{"formula": "LiMnSe2", "sg": "P4/mmm", "xc": "r²SCAN", "net moment [μB per atom]": 1.00}
{"formula": "CaWO4", "sg": "P2/c", "xc": "r²SCAN+rVV10", "net moment [μB per atom]": 0.00}
{"formula": "SrS3", "sg": "P-42_1m", "xc": "HSE06+D3", "net moment [μB per atom]": 0.00}
{"formula": "RaGe2Br6", "sg": "Cmmm", "xc": "r²SCAN+rVV10", "net moment [μB per atom]": 0.00}
{"formula": "SrGa2Br5F", "sg": "P212121", "xc": "r²SCAN", "net moment [μB per atom]": 0.00}
{"formula": "LiGaPo2", "sg": "Pna2_1", "xc": "r²SCAN+rVV10", "net moment [μB per atom]": 0.00}
{"formula": "Be5Sb2Br4", "sg": "P31m", "xc": "r²SCAN+rVV10", "net moment [μB per atom]": 0.00}
{"formula": "SbTeBr", "sg": "Pnma", "xc": "r²SCAN+rVV10", "net moment [μB per atom]": 0.00}